compound  symmetry  method  remark  top zone-centre optical mode [cm-1]
SnBaS$_{3}$  R$\bar{3}$c  r2SCAN meta-GGA  without LO-TO splitting  343
PdFe$_{4}$Zr  F$\bar{4}$3m  MACE-MPA-0 (machine-learned potential)  without LO-TO splitting  242